DFT results

Calculations on a single oxygen vacancy with 2 extra Cl near the amorphous SiO2/amorphous InGaZnO4 heterointerface (model 2) (a-InGaZnO4 side of interface 1, d = 0.5 Å) with HISS (remark: one site in one model; includes a wider rearrangement of the stack; not checked against measurements) yield a binding energy (positive if bound) relative to 2 free Cl atoms (charge 0 before and after) of 6.72 eV and a binding energy (positive if bound) relative to 2 free Cl atoms (Fermi level at the CBM of amorphous InGaZnO4) of 6.72 eV. Calculations on an O vacancy with added 2 Cl near the interface of amorphous HfO2 on amorphous In2O3 (0.6 Å into the amorphous In2O3 from interface 1) with DFT (r2SCAN) (remark: one site in one model; includes a wider rearrangement of the stack; not checked against measurements) yield a binding energy (positive if bound) relative to 2 free Cl atoms (charge +1 before and after) of 3.55 eV and a binding energy (positive if bound) relative to 2 free Cl atoms (charge 0 before and after) of 4.36 eV.